Calculated properties

| Formula | Symmetry | System | Functional | Remark | Cleavage energy [J/m^2] |
|---|---|---|---|---|---|
| AuPS2 | Pm | sheet, 2 layers | rev-vdW-DF2 | - | 0.36 |
| Zr$_3$Hf$_2$Se$_4$Te$_6$ | Cm | 2D slab, 2L | r2SCAN+D3(BJ) | - | 0.35 |
| Tl$_2$O (thallium(I) oxide) | R$\bar{3}$m | 2D slab, 1 monolayer | rev-vdW-DF2 | - | 0.29 |
| MoTe$_2$ (molybdenum ditelluride) | P$\bar{6}$m2 | 2D slab, 2L | rVV10 | - | 0.38 |
| Ge2SeTe | Pmc21 | sheet, 1 layer | r2SCAN+rVV10 | - | 0.43 |
| MgSn2O3 | Pmmn | sheet, 1 layer | r2SCAN+D3(BJ) | - | 0.35 |
| Pt$_3$HfS$_8$ | C2/m | 2D slab, 2L | rVV10 | - | 0.38 |
| La$_2$GeI$_2$ | R$\bar{3}$m | 2D slab, 3L | rVV10 | - | 0.28 |
| HfSeHBr | R3m | 2D slab, 2L | r2SCAN+D3(BJ) | - | 0.45 |
| Cu$_2$TeBr$_6$ | R$\bar{3}$ | 2D slab, 1 monolayer | rVV10 | - | 0.30 |
| CdI$_2$ (cadmium iodide) | R$\bar{3}$m | 2D slab, 3L | r2SCAN+D3(BJ)-ATM | - | 0.17 |
| CoSBr | C2/m | 2D slab, 2L | LDA | - | 0.29 |
| TiS$_2$I$_2$ | P$\bar{1}$ | 2D slab, 2L | vdW-DF-C09 | - | 0.32 |
| InGaSTe | R3m | sheet, 2 layers | PET-MAD-S 1.6+D3(BJ) (machine-learned potential) | - | 0.34 |
| Sn$_2$SSe | Pmc2$_1$ | 2D slab, 1 monolayer | rev-vdW-DF2 | - | 0.50 |
| PtSn$_3$S$_8$ | P2/m | 2D slab, 1 monolayer | SevenNet-l3i5+D3(BJ) (machine-learned potential) | - | 0.39 |
| InSbS$_4$ | P2/m | 2D slab, 3L | rev-vdW-DF2 | - | 0.31 |
| PbZnTe2 | P3m1 | sheet, 2 layers | HSE06+D3 | - | 0.18 |
| ZrHfS$_3$Se | C2/m | 2D slab, 3L | rVV10 | - | 0.39 |
| SrH$_2$S$_2$ | P$\bar{3}$m1 | 2D slab, 1 monolayer | LDA | - | 0.33 |
| Ag$_2$BrCl$_3$ | Pm | 2D slab, 1 monolayer | LDA | - | 0.28 |
| PbAt$_2$ | P6$_3$mc | 2D slab, 1 monolayer | r2SCAN+rVV10 | - | 0.21 |
| Sn$_3$MgO$_4$ | I4mm | 2D slab, 2L | PET-OMat-S+D3(BJ) (machine-learned potential) | - | 0.72 |
| ReWS$_3$Se | Cm | 2D slab, 3L | rVV10 | - | 0.51 |
| In2Ga4Te3Se3 | Cm | sheet, 1 layer | r2SCAN+D3(BJ) | - | 0.25 |
| Lu$_2$CCl$_2$ | R$\bar{3}$m | 2D slab, 2L | PET-OMAD-S+D3(BJ) (machine-learned potential) | - | 0.45 |
| WSSe | Pnnm | sheet, 1 layer | HSE06+D3 | - | 0.37 |
| BiSe2 | C2/m | sheet, 3 layers | r2SCAN+D3(BJ) | - | 0.51 |
| ReMo$_3$WS$_{10}$ | Cm | 2D slab, 1 monolayer | rVV10 | - | 0.47 |
| HfMoSn2Se8 | C2/m | sheet, 2 layers | r2SCAN+rVV10 | not the ground state | 0.32 |
| RhTeCl | C2/m | 2D slab, 3L | MACE-MPA-0+D3(BJ) (machine-learned potential) | - | 0.50 |
| Sb$_2$AsS$_2$ | C2/m | 2D slab, 2L | HSE06+D3 | - | 0.43 |